Simulation summary

Q: What does HSE06 at r²SCAN's lattice give for a Si–Ca defect pair (Si_Al–Ca_Al) in α-aluminum oxide (C1-symmetric defect with net charge -2)?
A: The mean separation of the defect's silicon atom from 2 neighbouring oxygen atoms is 1.680 Å.

Q: What does RPBE at r²SCAN's lattice give for Si on La's site in hexagonal La2O3 [P-3m1] (charge -1, Cs symmetry) (remark: the structure may be metastable in r2SCAN)?
A: The mean separation of the defect's silicon atom from 2 neighbouring oxygen atoms is 1.746 Å.

Task: estimate the HSE06 at r²SCAN's lattice result for a Ta–Si defect pair (Ta_Hf–Si_Hf) in ferroelectric orthorhombic hafnia (C1-symmetric defect with net charge -1).
Answer: mean separation of the defect's silicon atom from 2 neighbouring oxygen atoms 1.775 Å